Computed values

r2SCAN ΔSCF gives an As-vacancy complex (V<sub>Ge</sub>–As<sub>Ge</sub>) in diamond-cubic Ge (at the measured lattice, charge -1, atom: Ge with 3 Ge at 2.50 to 2.51 Å, 2.0 Å from the defect) (remark: such values missed their lab check; the ground state's spin is unsure; one k-point can split like atoms by about 0.3 eV) a Ge 2p binding energy shift with respect to the pristine bulk of -0.94 eV, an initial-state Ge 2p binding-energy shift with respect to the pristine crystal of -0.92 eV and a final-state contribution to the Ge 2p core-level shift relative to the perfect crystal of -0.02 eV.